First-principles data

With r2SCAN meta-GGA, we obtain for tetragonal Zn2Mg2RbAs3 (space group No. 115) a formation energy of -0.6 eV per atom.
With PET-OMat-S (machine-learned potential), we obtain for V5Se4 (space group I4/m) (at 8 GPa) a volume of 15 Å³ per atom.
Calculations on rhombohedral ZnKN3O6 (space group No. 146) with BEEF-vdW (remark: doubtful) yield a mean electron effective mass of 5.44 electron masses.
With HSE06 hybrid DFT, we obtain for CaSnCl6 (space group R-3) a density of 2.829 g/cm³, a mean distance to the nearest neighbour of 2.488 Å, a lattice constant a of 6.503 Å, a lattice constant c of 17.86 Å and a mean distance from the Sn site to its 6 nearest neighbours of 2.445 Å.
With sX-LDA, we obtain for trigonal H2Mn2O3 (space group No. 164) (remark: not the ground state) a computed band gap of 2.7 eV.
With HISS, we obtain for monoclinic Ti2BiNaO6 (space group No. 15) a mean electron effective mass of 1.87 electron masses.
With PET-MAD-S 1.6 (machine-learned potential), we obtain for triclinic Sn3Mg4GeSb8 (space group No. 1) a lowest optical phonon at the zone centre (negative if imaginary) of 36.20 cm⁻¹.
Calculations on triclinic TiTaNbHfC4 (space group No. 2) (-0.8% biaxial strain in the (100) plane) with HSE12 yield a computed band gap of 0.0 eV.
With MS2, we obtain for 1T-HfSe2 (space group P-3m1) (remark: doubtful: it includes the strain energy of another functional's geometry) an energy relative to the Pnma structure of -200.3 meV/atom.
With mBEEF, we obtain for BaCa3O4 (space group Cmmm) a volume of 16 Å³ per atom.
With PBEsol+DMFT, we obtain for delta-MoN (space group No. 186) a computed band gap of 0.0 eV. Experimentally, MoN (P63mc) has a band gap of 0 eV (hexagonal, ordered, a metal, no gap).
With BEEF-vdW, we obtain for monoclinic MnAl2Mg2S6 (space group No. 12) a mean electron effective mass of 0.69 electron masses.
With EAM (force field), we obtain for TiW2Mo4Al (space group R-3m) (R-3m order with 50% unlike pairs) an elastic Debye temperature of 392.8 K.
With PBEsol+D3(BJ), we obtain for tetragonal SeO2 (space group No. 141) (remark: doubtful: it includes the strain energy of another functional's geometry) an energy relative to the P1 structure of 307.7 meV/atom.
Calculations on hexagonal SiTe (space group No. 186) with r2SCAN+rVV10 yield a density of states within about 0.2 eV of the Fermi level of 0.392 states/eV per atom, a mean Fermi velocity of 3.234 10⁵ m/s and an energy relative to the Cmc21 structure of 512.5 meV/atom.
Calculations on trigonal Cd2Pb4Se5Te (space group No. 164) with GGA-PBEsol yield a computed band gap of 0.2 eV.
With SevenNet-0 (machine-learned potential), we obtain for Zn4N (space group Pm-3m) a lowest optical phonon at the zone centre (negative if imaginary) of -78.32 cm⁻¹.
Calculations on orthorhombic Ti2Ta (space group No. 65) with SevenNet-l3i5 (machine-learned potential) (remark: doubtful: it relaxed to a cell whose proportions differ from the given one's by over 8%) yield a bulk modulus of 128 GPa.
With PET-OMat-S (machine-learned potential), we obtain for tetragonal Al5CoTi2 (space group No. 123) (at 3 GPa) a volume of 15 Å³ per atom.
With LAK, we obtain for rhombohedral VAgF6 (space group No. 148) a volume of 13 Å³ per atom.
Calculations on cubic In2PdRh (space group No. 221) with rVV10 yield a volume of 18 Å³ per atom.
Calculations on monoclinic VNb2ZrN4 (space group No. 10) (no spin) with optB88-vdW (remark: doubtful: it includes the strain energy of another functional's geometry) yield an energy relative to the ferromagnetic start of 70.15 meV per V atom.
With GGA-PBEsol, we obtain for tetragonal Hf3Sr4O10 (space group No. 139) (at 10 GPa) a volume of 13 Å³ per atom.
With r2SCAN meta-GGA, we obtain for cubic Ni2TiSb (space group No. 225) (on the lattice of ZrNi2Sb) a density of states within about 0.2 eV of the Fermi level of 0.485 states/eV per atom, a mean Fermi velocity of 4.400 10⁵ m/s and a largest spin moment on one atom of 0.000 μB.
With GGA-PBEsol, we obtain for monoclinic CdAgTlS2 (space group No. 13) a volume of 25 Å³ per atom.
With TASK, we obtain for monoclinic AsSe (space group No. 14) (at 6 GPa) a computed smallest direct gap of 1.414 eV.
Calculations on trigonal PbGeTeO6 (space group No. 149) with r2SCAN meta-GGA yield a volume of 14 Å³ per atom.
With BEEF-vdW, we obtain for SrPd4O8 (space group R-3m) (-3% biaxial strain in the (0001) plane) a computed band gap of 0.0 eV.
With HSE06 hybrid DFT, we obtain for rhombohedral In3Co4Mn (space group No. 166) (+1% biaxial strain in the (0001) plane) a density of states within about 0.2 eV of the Fermi level of 0.522 states/eV per atom, a spin polarisation near the Fermi level of -55.19 % and a largest spin moment on one atom of 3.903 μB.
With AM05, we obtain for hexagonal Pt2Si3 (space group No. 194) (at 12 GPa) a computed band gap of 0.0 eV.
Calculations on monoclinic Pt2VMoS8 (space group No. 3) with r2SCAN+rVV10 yield a density of states within about 0.4 eV of the Fermi level of 0.260 states/eV per atom, a spin polarisation near the Fermi level of -42.13 % and a largest spin moment on one atom of 1.332 μB.
With DFT-LDA, we obtain for Ag2CoI4 (space group P-42m) (spins up-up-down) a largest spin moment on one atom of 2.222 μB and an energy relative to the parallel start of -8.173 meV per Co atom.